DFT results

Crystal	Symmetry	Theory	Remark	Energy of mixing from TiRu2NiAl2 and TiRu2NiSi2 in the P4mm structure [meV/atom]
Ti2Ru4Ni2AlSi3	I4mm	DFT (PBEsol)	doubtful: the cell and its end members may not have kept one structure	-23.83